DFT results

Tl2AgTiF6 (space group Fm-3m) by PBE → density of electronic states g(E) within roughly 0.2 eV on either side of the Fermi level 0.654 states/eV per atom
antiperovskite Co3SnC, +2.4% biaxial strain parallel to (001), zero out-of-plane strain by r2SCAN → density of electronic states g(E) within roughly 0.2 eV on either side of the Fermi level 0.397 states/eV per atom, spin polarisation in the vicinity of the Fermi level -35.25 %, largest local magnetic moment (spin contribution) 1.079 μ_B
MoRuN2 (space group P3m1), at 5 GPa by PBE → density of electronic states g(E) within roughly 0.2 eV on either side of the Fermi level 0.622 states/eV per atom
Li3Ag (space group Fm-3m) by PW91 → density of electronic states g(E) within roughly 0.2 eV on either side of the Fermi level 0.374 states/eV per atom, Fermi-surface average of v_F 7.592 10⁵ m/s, VRH shear modulus G 7.86 GPa, isotropic Young's modulus in the Voigt–Reuss–Hill (VRH) scheme 21.44 GPa, C11 28.07 GPa, C12 25.47 GPa
ordered In0.4Ga0.6Sb (space group R3m) by r2SCAN (remark: doubtful) → density of electronic states g(E) within roughly 0.2 eV on either side of the Fermi level 0.012 states/eV per atom
Cu2Cr2PAs (space group P4mm), +5.4% shear strain between [110] and [001] by LDA → density of electronic states g(E) within roughly 0.2 eV on either side of the Fermi level 0.485 states/eV per atom, spin polarisation in the vicinity of the Fermi level 1.86 %, largest local magnetic moment (spin contribution) 2.821 μ_B
V3Fe3Co2 (space group P-4m2), +1% biaxial strain in the (001) plane, other dimensions held by LDA → density of electronic states g(E) within roughly 0.2 eV on either side of the Fermi level 1.084 states/eV per atom, spin polarisation in the vicinity of the Fermi level -8.06 %, largest local magnetic moment (spin contribution) 2.074 μ_B, E(ε) − E(0) 3.371 meV per atom, average in-plane normal stress (+ tensile, − compressive) 5.045 GPa
ordered GaP0.5Sb0.5 (space group R3m), (0001) biaxial strain, ε = -3% by r2SCAN → density of electronic states g(E) within roughly 0.2 eV on either side of the Fermi level 0.017 states/eV per atom, E(ε) − E(0) 22.12 meV per atom, average in-plane normal stress (+ tensile, − compressive) -4.985 GPa
ordered SnS1.25Te0.5Se0.25, isolated sheet, biaxially strained in plane by +1% by LDA → density of electronic states g(E) within roughly 0.2 eV on either side of the Fermi level 0.169 states/eV per atom, E(ε) − E(0) 1.936 meV per atom, mean in-plane 2D stress (positive = tensile) 0.795 N/m
Li4Mg2PbSn (space group R-3m) by PBEsol → density of electronic states g(E) within roughly 0.2 eV on either side of the Fermi level 0.230 states/eV per atom
ordered Hf0.5Ti0.5Se2 (space group P-3m1), under uniaxial strain of +2% in the [11-20] direction by rev-vdW-DF2 → density of electronic states g(E) within roughly 0.2 eV on either side of the Fermi level 0.214 states/eV per atom, E(ε) − E(0) 2.802 meV per atom, uniaxial normal stress (compression negative) 1.990 GPa
PbSiGe2 (space group P-4m2) by rVV10 (remark: doubtful) → density of electronic states g(E) within roughly 0.2 eV on either side of the Fermi level 0.140 states/eV per atom